First-principles data

RPBE//rev-vdW-DF2 run on C5H5 adsorbed on the Al/Ni-terminated NiAl(110) surface, 1.64 nm² of surface per periodic cell (remark: not checked against measurements; a forced packing, past saturation) finished: mean formation energy per adsorbate at 6.1 per nm², against CH₄(g) and H₂(g) = 8.62 eV
r2SCAN+rVV10//rev-vdW-DF2 run on splitting of chemisorbed Si₂H₆ into adsorbed SiH₃SiH₂ and a hydrogen adatom on Si-terminated WSi₂(112) with the tetragonal structure (remark: not checked against measurements) finished: reaction energy for separately adsorbed reactants and products = -1.44 eV
r2SCAN+rVV10 run on AlMeCl2 adsorbed on α-cristobalite SiO2(101) with 2.4 OSiMe3 and 2.4 OH per nm², 0.61 intact molecules per nm² (remark: distant slab atoms move, so it may depend on the cell's size; one of several forms of this termination) finished: adsorbate charge state from Bader charge analysis (net charge, electron gain negative) = 0.04 e, vacuum level shift upon adsorption = 0.41 eV
ωB97M-V//r2SCAN+rVV10 run on NH₂/NH-terminated β-Si₃N₄(0001) (6.0 NH₂ nm⁻², 6.0 NH nm⁻²), reaction N-H* + Zr(NMe2)4 → N-Zr(NMe2)3* + HNMe2 (first ligand exchange), cell cross-section 1.50 nm² parallel to the surface (remark: r2SCAN+rVV10 missed its lab check on barriers) finished: transition-state energy relative to the adsorbed state = 0.81 eV, transition-state energy relative to the separated reactants = -0.17 eV, ΔE‡_rev (adsorbed products) = 0.74 eV, ΔE‡_overall, largest rise from any state to a subsequent one, desorption step included = 0.81 eV
B3LYP-D4/C-PCM with no outer waters run on aqueous species Zr(C₂H₃O₂)(OH)₄(H₂O)⁻, distorted octahedral, singlet, ligand bound by 1 carboxyl O; ligand, in any protonation state: acetate finished: bond distance d(O–H) for the H with the most positive atomic charge = 0.970 Å, E_ZPE = 322.2 kJ/mol, CN(Zr) = 6
PBEsol ΔSCF on r2SCAN geometries run on monoclinic HfO₂(010) film with W(110) top and bottom electrodes and 5.6 × 10¹⁴ cm⁻² of extra oxygen, W atom (bonded to 1 O at 2.12 Å and 8 W at 2.57 to 3.19 Å; in the electrode's outer plane) in a stack (remark: atoms' shifts narrowly missed their lab check; one small model of the interface) finished: W 4f7/2 BE (vs. E_F, calibrated to one measured line) = 30.95 eV, XPS binding-energy shift of W 4f referenced to the average line in the electrode's interior = -0.19 eV, W 4f BE shift due to initial-state effects, relative to the average BE inside the electrode = -0.08 eV, total minus initial-state W 4f core-level shift, both referenced to the mean line inside the electrode = -0.11 eV
RPBE//rev-vdW-DF2 run on reaction Mo(CH3NCH2)(N(CH3)2)3* → Mo(N(CH3)2)3* + CH3NCH2* on Si-terminated hexagonal MoSi2(10-11) (remark: no saddle, as the path falls straight to the products; the top lies below the separated reactants or products) finished: proposed-path barrier height above the adsorbed initial state = -0.06 eV
r2SCAN-D4//ωB97X-D3(BJ) run on the gas-phase dissociative electron attachment e⁻ + HiPr-fmd → iPr-fmd⁻ + H, parent molecule: N,N'-diisopropylformamidine (remark: not checked against measurements) finished: reaction threshold energy from thermochemistry at 0 K = 1.99 eV
B2GP-PLYP-D3(BJ)//ωB97X-D3(BJ) run on gas-phase dissociative ionization e⁻ + AlF3(NHMe2) → AlF2(NHMe2)⁺ + F + 2 e⁻ (remark: not checked against measurements) finished: reaction threshold energy from thermochemistry at 0 K = 13.11 eV
binary-encounter-Bethe (BEB) theory on Hartree-Fock orbitals with an ωB97M-V threshold run on gaseous YMe2, name: dimethylyttrium (remark: not checked against measurements; Hartree-Fock's electronic state may differ from DFT's) finished: electron-impact total ionization cross section (TICS) at 50 eV = 12.0 Å², electron-impact total ionization cross section (TICS) at 70 eV = 12.1 Å², electron-impact total ionization cross section (TICS) at 100 eV = 11.3 Å², electron-impact total ionization cross section (TICS) at 200 eV = 8.55 Å², electron-impact total ionization cross section (TICS) at 500 eV = 4.86 Å², electron-impact total ionization cross section (TICS) at 1000 eV = 2.91 Å²
r2SCAN+rVV10 run on BF3 adsorbed on bare TiN(100), coverage 0.86 per nm², intact (remark: this method missed its lab check) finished: adsorption energy (negative if bound) = -1.97 eV
ωB97M-V//ωB97X-D3(BJ) run on WF₄(OH)⁻(g) → WF₄(g) + OH⁻(g) (remark: not checked against measurements; a ground state's spin is unsure) finished: dissociation energy at 0 K = 4.13 eV
r2SCAN+rVV10 with HSE06 band edges run on indium antimonide, zinc on the indium site, best-case growth conditions for incorporation, μ_Zn = 0 eV and μ_In = -0.29 eV with the elemental standard states as zero (remark: an unsure finite-size correction; not checked against measurements) finished: ΔE_f(q = -1) with the Fermi energy at the VBM = 0.43 eV, formation energy (E_F = E_g/2) = 0.25 eV
DFT-HSE06 run on ordered Hf₀.₅Zr₀.₅O₂ (No. 7), vacant oxygen site paired with nitrogen on the oxygen site, ordered alloy, lowest-energy configuration for each charge state (remark: the supercell may bias an open shell's anisotropy; its two charges lie on unlike sites or axes; not checked against measurements) finished: defect level E(0/-1) − E_v, hydrostatic strain with ΔV/V₀ = -1.5% = 4.094 eV, defect level E(0/-1) − E_v, hydrostatic strain with ΔV/V₀ = +1.5% = 4.084 eV, Fermi level above E_V at which the stable charge state changes between 0 and -1, with -2% biaxial strain in the (001) plane = 4.220 eV, (0/-1) charge transition level above the VBM at -1% strain under uniaxial stress along [100] = 4.085 eV, (0/-1) charge transition level above the VBM at +1% strain under uniaxial stress along [100] = 4.089 eV
DFT-PBEsol run on 75 cat.% Zr-doped tetragonal HfO₂ (P42/nmc), dopants filling adjacent cation planes in turn normal to the polar-phase c axis, fully relaxed Zr₂₄Hf₈O₆₄ supercell (remark: the same calculation in r2SCAN+rVV10 missed its lab check) finished: energy relative to the polar orthorhombic Pca2_1 phase = 38.5 meV per formula unit
r2SCAN-D4//ωB97X-D3(BJ) run on gas-phase dissociative ionization e⁻ + WCl5(NHMe2) → WCl4(NHMe2) + Cl⁺ + 2 e⁻ (remark: not checked against measurements) finished: reaction threshold energy from thermochemistry at 0 K = 15.96 eV